crystal & symmetry & system & functional & remark & result & experimental value \\
\hline
cubic Ta$_3$Cr & Pm-3n & - & DFT-PBEsol & - & net moment 0.30 μB per atom & - \\
orthorhombic Co$_4$Ni & Immm & - & r2SCAN+rVV10 & - & net moment 1.61 μB per atom & - \\
Zr2TaSi6 & C222 & - & DFT-r2SCAN & - & density of states within about 0.2 eV of the Fermi level 0.262 states/eV per atom & - \\
monoclinic YScAl$_2$Ge$_2$ & Pm & - & r2SCAN+SOC & - & volume 19.1 Å³ per atom & - \\
monoclinic Sn$_2$Ge$_3$S$_2$Te$_3$ & Cm & uniaxially strained by +1% along [100], zero transverse strain & DFT-r2SCAN & without LO-TO splitting & top optical phonon 253 cm⁻¹ & - \\
cubic CoNi$_3$Si$_8$ & Pm-3m & - & MACE-MPA-0 (machine-learned potential) & - & volume 13.3 Å³ per atom & - \\
TaNb2W2Ti & Cmmm & - & DFT-HSE06 & - & energy of formation 0.01 eV per atom & - \\
tetragonal Mn$_2$Bi & P4/nmm & - & SevenNet-l3i5 (machine-learned potential) & not the ground state; without LO-TO splitting & top optical phonon 206 cm⁻¹ & - \\
wolframite-type magnesium molybdate & - & - & DFT-r2SCAN & - & energy of formation -2.49 eV per atom & MgMoO4 (C2/m): formation enthalpy = -329.9 kcal/mol (298 K) \\
ZnCd5S4Te2 & P1 & - & DFT-HSE06 & - & energy of formation -0.71 eV per atom & - \\
cubic Nb$_6$NiPt & Pm-3 & - & DFT-r2SCAN & - & energy of formation -0.27 eV per atom & - \\
LuYO3 & P2/m & - & SevenNet-l3i5 (machine-learned potential) & - & elastic Debye temperature 321.2 K & - \\
tetragonal VW$_2$NbSi$_8$ & P4/mmm & - & DFT-HSE06 & - & computed band gap 0.00 eV & - \\
RhPtNiAl3 & P4mm & - & PET-OMAD-S (machine-learned potential) & - & bulk modulus 177 GPa & - \\
orthorhombic cesium peroxide & Cmce & +2.25% strain applied along the [010] axis & DD-r2SCANH+SOC & - & computed band gap 4.81 eV & - \\
rhombohedral In$_3$Al$_2$P$_2$Sb$_3$ & R3m & +3% strain applied along the [1-100] axis & PET-OMat-S (machine-learned potential) & - & volume 30.0 Å³ per atom & - \\